{"compound": "BaAgP7", "space_group": "No. 2", "method": "r²SCAN", "crystal density [g/cm³]": 3.07, "formation energy with respect to competing phases [meV atom⁻¹]": 67, "atomization energy per atom [eV per atom]": 3.53}
{"compound": "MnTeBr6", "space_group": "No. 146", "method": "r2SCAN+U+rVV10", "crystal density [g/cm³]": 4.44, "formation energy with respect to competing phases [meV atom⁻¹]": 9}
{"compound": "CsTlIn2Te4", "space_group": "No. 97", "method": "r²SCAN", "crystal density [g/cm³]": 6.00, "formation energy with respect to competing phases [meV atom⁻¹]": 20, "atomization energy per atom [eV per atom]": 2.77}
{"compound": "CuS2Br6", "space_group": "P-1", "method": "r2SCAN+rVV10", "crystal density [g/cm³]": 4.12, "formation energy with respect to competing phases [meV atom⁻¹]": 38, "atomization energy per atom [eV per atom]": 2.26}
{"compound": "MnO", "space_group": "Cmc21", "experimental value": "MnO (manganosite, cubic, Fm-3m): density = 5.37 g/cm³", "method": "r2SCAN+U", "crystal density [g/cm³]": 4.46}
{"compound": "As2Te3", "space_group": "R3c", "experimental value": "As2Te3 (C2/m): density = 6 g/cm³ (300 K)", "method": "rev-vdW-DF2", "crystal density [g/cm³]": 5.38}
{"compound": "manganese titanate-I", "experimental value": "density = 4.54 g/cm³ (pyrophanite)", "method": "r2SCAN+U+rVV10", "crystal density [g/cm³]": 4.63, "formation energy with respect to competing phases [meV atom⁻¹]": -41}
{"compound": "K2Ga3Te4", "space_group": "No. 166", "method": "r2SCAN+rVV10", "crystal density [g/cm³]": 4.36, "formation energy with respect to competing phases [meV atom⁻¹]": 51, "atomization energy per atom [eV per atom]": 3.02}